Computed values

BaCrSiS4 (space group I-4) | r²SCAN+rVV10 | magnetic moment 0.00 μB/atom
HfTiB4 (hafnium titanium boride) (space group #71) | DFT (r2SCAN) | cell volume per atom 9.2 Å3/atom
Lu2ThS4 (lutetium thorium sulfide) (space group #65) | DFT (r2SCAN) | K0 72 GPa
Tl2HgO2 (thallium mercury oxide) (space group #58) | rev-vdW-DF2 | magnetic moment 0.00 μB/atom
Mn2TlSbTe (space group P3m1) | DFT (r2SCAN) | maximum on-site magnetic moment 4.27 Bohr magnetons | Js 0.00 T | E(lowest non-FM order) − E(FM) -229 meV per magnetic atom
KNaAu2O4 (potassium sodium gold oxide) (space group #2) | r²SCAN+rVV10 | calculated band-gap energy 1.44 eV
Li-Sc-Ir compound LiScIr2 (space group #225) | DFT (r2SCAN) | magnetic moment 0.00 μB/atom
I1 Lu1 O1 (space group #129) | DFT (r2SCAN) | r2SCAN electronic dielectric constant 4.39